{"compound": "Pb₂SnTiO₆", "space_group": "#123", "method": "DFT-PBE", "calculated band-gap energy [eV]": 1.88}
{"compound": "InAlPAs", "space_group": "#25", "system": "-0.5% strain applied along the [001] axis", "method": "AM05", "calculated band-gap energy [eV]": 1.10}
{"compound": "MoAsF", "space_group": "#160", "method": "GW (G0W0@PBE)", "calculated band-gap energy [eV]": 1.55}
{"compound": "CdLa₂P₂Te", "space_group": "#187", "method": "DFT-PBE", "calculated band-gap energy [eV]": 1.18}